DFT results

With DFT (r2SCAN), we obtain for KLa2F7 [Cmmm, orthorhombic] a wavenumber of the lowest-lying optical phonon at the Brillouin zone centre (negative if imaginary) of -72.66 cm⁻¹, an average high-frequency dielectric constant of 2.086 and an orientationally averaged refractive index in the long-wavelength limit of 1.444.

Calculations on HfGa2Al [I4/mmm, tetragonal] with hybrid DFT (HSE06) yield an average volume per atom of 16.9 Å3/atom.

With PET-OMAD-S (machine-learned potential), we obtain for AgPSe [Pnma, orthorhombic] a formation enthalpy of -0.03 eV/atom.

Calculations on NbAu4 [I4/m, tetragonal] (-0.8% uniaxial strain along [001]) with DFT (r2SCAN) (remark: without LO-TO splitting) yield an ω_max(Γ) of 158 cm⁻¹.

With TPSS, we obtain for MnAlSn [Pnma, orthorhombic] (-1.6% biaxial strain in the (001) plane) a calculated band gap of 0.51 eV.

Calculations on KNaZr2O6 [Cm] with SevenNet-0 (machine-learned potential) yield an average volume per atom of 14.6 Å3/atom.

With SevenNet-0 (machine-learned potential), we obtain for CdRh2In [Fm-3m, cubic] an average volume per atom of 16.9 Å3/atom.

With DFT (LDA), we obtain for Li2BaP2 [I4/mmm, tetragonal] a calculated band gap of 0.00 eV.

With DFT (r2SCAN), we obtain for Ag2InBO4 [I-4] a calculated smallest valence-to-conduction band gap at the same k-point of 0.629 eV.

With DFT (r2SCAN), we obtain for LiAgPtSn [F-43m, cubic] an average volume per atom of 16.8 Å3/atom.

With DFT-PBEsol, we obtain for Co3PdMn4 [Im-3m, cubic] (on the lattice of Co3NiMn4) (remark: without LO-TO splitting) an ω_max(Γ) of 363 cm⁻¹.

Calculations on Al2Rh [C2/m] with DFT (r2SCAN) yield a ⟨dNN⟩ (Rh site, 12-fold coordination) of 2.754 angstrom.